DFT results

crystal; symmetry; case; functional; remark; d(Ni–Si) of the most stretched bond at tensile strain ε = 12.8% [Å]; d(Ni–Si) of the most stretched bond at tensile strain ε = 13.1% [Å]; d(Ni–Si) of the most stretched bond at tensile strain ε = 13.8% [Å]; d(Ni–Si) of the most stretched bond at tensile strain ε = 15% [Å]; d(Ni–Si) of the most stretched bond at tensile strain ε = 17.5% [Å]
nickel monosilicide; No. 62; isostructural with MnP, axes chosen so that b < a < c, pulled parallel to [110], only the axial stress nonzero; DFT-r2SCAN; the structure may change to another form before the highest stress; 2.715; 2.726; 2.752; 2.805; 2.923